Crystal; Case; Theory; Remark; Result
a-Si4O5N2; one NO molecule, in one cell's bottleneck window, ringed by 7 Si, 3 N and 4 O, centered 2.13 Å from the nearest glass atom before guest insertion, minimum guest–host separation 2.39 Å (N–O); r²SCAN on r²SCAN+rVV10 geometries; "not checked against measurements; a learned potential made the glass; the search can miss sites where the gas takes an electron or reacts"; "overall permeation barrier along the optimal minimum-energy path (MEP) through the glass, referenced to the isolated gas species 1.95 eV; bottleneck energy of the easiest diffusion path through the glass, relative to the most stable site 1.96 eV"
Au6/Ag(111); adsorption only, no surface reaction; PBEsol; "the same calculation in r2SCAN+rVV10 missed its lab check; a larger cell may hold a lower, longer shape"; energy of the heaped or upright form less the flat-lying form 0.36 eV